Calculated properties

surface reaction N2O_ads → NO_ads + N_ads on Rh(111) with 6.0 × 10¹⁴ cm⁻² of preadsorbed Cl, surface cell area 1.01 nm² | rev-vdW-DF2 (remark: the barrier may be too high, as the path starts above the reactants' lowest state) | N-N distance in the transition state (breaking bond) 1.86 Å | magnitude of the transition state's imaginary frequency (rigid slab) 30 cm-1 | net Bader charge on the adsorbate in the transition state -0.52 e | zero-point correction to the forward barrier -0.06 eV